1. amorphous phase of Na$_{2}$Si$_{2}$O$_{5}$, reaction Na-O + HF → Na-F + H-O of one molecule with one Na-O bond, at one 2.2 Å bond picked for a low transition state and for a low product, with the attacked Na bonded to 3 O, and the leaving O to 1 Si and 2 Na at angles of 87° and 145° to the bond, in the product: r2SCAN+rVV10 (remark: a learned potential made the glass; other bonds change too; the molecule falls apart with no barrier) distance from the attacked Na to the leaving O 3.28 Å, distance from the attacked Na to the molecule's F 2.15 Å, distance from the molecule's F to the transferred H 3.04 Å, distance from the leaving O to the transferred H 0.97 Å
2. cyclo[CH2CH2CH2CH2CH2] adsorbed on Al-terminated D023-ZrAl3(110): optB88-vdW//rev-vdW-DF2 (remark: the same calculation in rev-vdW-DF2 missed its lab check on binding energies) harmonic free energy of adsorption at 10 Pa (200 °C) 0.65 eV, harmonic free energy of adsorption at 10 Pa (300 °C) 0.87 eV, harmonic free energy of adsorption at 10 Pa (400 °C) 1.09 eV
3. reaction Mo(PhMe)2(g) + 6 H2(g) → Mo(s) + 7 C2H4(g): CCSD(T) with measured sublimation enthalpies reaction enthalpy at 298 K 1.12 eV
4. magnesium monoxide, Sc$_{\mathrm{Mg}}$-F$_{\mathrm{O}}$ pair, charge +1, spin 1/2, about C2v symmetry, nucleus: Mg with 6 O at 2.10 to 2.13 Å, 2.97 Å from the atom with the most spin, mean of 2 alike: HSE06 quadrupole coupling eQVzz/h of ²⁵Mg 1.18 MHz, field-gradient asymmetry η 0.34, net spin on the atom (in its Voronoi cell) 0.009 electrons, net d spin on the atom (in its PAW sphere) 0.001 electrons
5. monoclinic gallia, V$_{\mathrm{Ga}}$-S$_{\mathrm{O}}$ pair, on the Ga site with 4 O neighbours at a mean 1.84 Å and the O site with 3 Ga neighbours at a mean 1.91 Å, net spin 0 μB at charge -1 and 1 μB at charge -2, in a metastable form at charge -1: r²SCAN (remark: the same atoms are lower as another defect; one charge is never the lowest (negative U); this method missed its lab check) transition level above valence band (-1/-2) 1.61 eV, transition level below conduction band (-1/-2) 1.41 eV
6. amorphous indium gallium zinc oxide with an atomic ratio of In:Ga:Zn = 1:3:6, O atom (bonded to 4 Zn; 3.50 Å from the defect) at interstitial H (charge +1; as a hydroxyl; nearest metals Ga at 2.4 Å, Ga at 2.5 Å, Zn at 2.8 Å, In at 3.4 Å and Zn at 3.5 Å): HSE06 on r2SCAN geometries (remark: such values missed their lab check; a learned potential made the glass) quadrupole coupling C_Q of ¹⁷O 1.27 MHz
7. VSi2 [P6222], free-standing 1.07 nm thick (10-11) film, 23 atomic layers, both faces Si-terminated and cut 0.60 Å above the next Si layer, 300 K, current along [1-210]: RPBE on rescaled r2SCAN geometries (remark: not checked against measurements; functionals differ widely on its moments) ballistic conductance per width (Fermi level shifted by -0.2 eV) 4.41 G₀/nm, ballistic conductance per width (Fermi level shifted by -0.1 eV) 3.93 G₀/nm, ballistic conductance per width (Fermi level shifted by +0.1 eV) 1.96 G₀/nm, ballistic conductance per width (Fermi level shifted by +0.2 eV) 2.66 G₀/nm
8. In-Zn-O in the amorphous phase (In:Zn at. ratio 1:5), Zn atom (bonded to 4 O; 3.81 Å from the defect) at an O vacancy holding one H (charge +1; as H on metal; the missing O was bonded to 2 In and 1 Zn; nearest metals Zn at 2.0 Å, In at 2.1 Å, In at 2.5 Å, Zn at 2.8 Å and Zn at 3.2 Å): LAK on r2SCAN geometries (remark: such values missed their lab check; a learned potential made the glass; the sign means little, as η is near 1) quadrupole coupling C_Q of ⁶⁷Zn -25.0 MHz
9. bare Al(111), ordered monolayer of the sulfonic acid C6H6O3S (R-SO3H → RSO3* + ½ H2, R = phenyl), 4.84 molecules per nm², 2 per cell: BEEF-vdW on rev-vdW-DF2 geometries (remark: not checked against measurements; a thicker slab binds a little more weakly) reaction energy per molecule (from the uncoated surface and the gas, negative if favourable) -1.85 eV
10. ordered AlSb$_{0.125}$As$_{0.875}$ [F$\bar{4}$3m, no. 216], Cl$_{\mathrm{Sb}}$ center, an ordered alloy, with the pure elements as reservoirs: rev-vdW-DF2 with HSE06 band edges (remark: not checked against measurements) formation energy with Fermi level in mid gap -0.50 eV, most stable charge with Fermi level in mid gap 2 e
11. hydroxylated hexagonal La$_{2}$O$_{3}$(0001) at a coverage of 10.0 OH per nm², band of the O-H stretch of weakly hydrogen-bonded OH bonded to three La (the lower in wavenumber of 2 such; one mode per cell) at the reacting site before the step O-H* + MoO2Cl2 → O-MoO2Cl* + HCl, 1.2 nm² cell: rev-vdW-DF2 (remark: one of several forms of this termination) mean length of the stretching bonds 0.977 Å
12. CH$_{2}$CHCHCH$_{2}$ adsorbed on the Al-terminated Ni$_{2}$Al$_{3}$(10$\bar{1}$1) surface: r2SCAN+rVV10//rev-vdW-DF2 (remark: the same calculation in rev-vdW-DF2 missed its lab check on binding energies) harmonic free energy of adsorption at 10 Pa (200 °C) -1.42 eV, harmonic free energy of adsorption at 10 Pa (300 °C) -1.13 eV, harmonic free energy of adsorption at 10 Pa (400 °C) -0.85 eV